First-principles data

| Compound | System | Theory | Remark | Result |
|---|---|---|---|---|
| amorphous HfO2 with 6.7 OH/nm² | tetrakis(dimethylamido)hafnium adsorbed on a full inhibitor layer of HCOOH (bound by HCOOH + OH* → CHO2* + H2O; 6.7 per nm²), less one molecule per cell,, 1.19 nm² cell, gas at 10 Pa | transition-state theory on HSE06-D3(BJ)//r2SCAN+rVV10 | not checked against measurements; one patch of a glass that a learned potential made; with estimated vibrations | log10 θ_eq of the intact molecule at 250 °C, neglecting reactions -8.4 |
| methylated amorphous SiO2 (a model of SiOCH), with 2.8 Si-CH3 and 1.4 OH per nm², carrying the product of O-H* + CoCp2 → O-Co(C5H5)* + CpH | H2 adsorbed, 1.45 nm² cell, gas at 10 Pa | transition-state theory on ωB97M-V//r2SCAN+rVV10 | not checked against measurements; one patch of a glass that a learned potential made; the precursor's own reaction is doubtful; the slab may have a lower form | log10 θ_eq of the intact molecule at 250 °C, neglecting reactions -13.7 |
| W(110)-(2×1)-O (0.5 ML, threefold hollow sites) | HfCl4 adsorbed on a full inhibitor layer of (dimethylamino)trimethylsilane (bound by SiMe3(NMe2) → SiC3H9* + C2H6N*; 1.2 per nm²), less one molecule per cell,, 1.70 nm² cell, gas at 10 Pa | transition-state theory on rev-vdW-DF2//r2SCAN+rVV10 | not checked against measurements; with estimated vibrations | log10 θ_eq of the intact molecule at 250 °C, neglecting reactions 0.0 |
| pristine (100) surface of TiN | RuO4 adsorbed on a full inhibitor layer of hexanethiol (bound by HexSH → C6H13S* + ½ H2; 5.6 per nm²), 1.78 nm² cell, gas at 10 Pa | transition-state theory on r2SCAN+rVV10 | not checked against measurements; with estimated vibrations | log10 θ_eq of the intact molecule at 250 °C, neglecting reactions -6.8 |
| clean Ru(0001) surface | TiI4 adsorbed on a full inhibitor layer of aniline (bound by aniline → C6H6N* + ½ H2; 1.9 per nm²), 1.57 nm² cell, gas at 10 Pa | transition-state theory on r2SCAN+rVV10 | not checked against measurements; with estimated vibrations | log10 θ_eq of the intact molecule at 400 °C, neglecting reactions 0.0 |
| clean Cu(100) surface | tricarbonyl(trimethylenemethane)ruthenium adsorbed on a full inhibitor layer of butanethiol (bound by BuSH → C4H9S* + ½ H2; 5.9 per nm²), less one molecule per cell,, 1.01 nm² cell, gas at 10 Pa | transition-state theory on rev-vdW-DF2//r2SCAN+rVV10 | not checked against measurements; the reference layer relaxed to a lower form; with estimated vibrations | log10 θ_eq of the intact molecule at 250 °C, neglecting reactions -11.4 |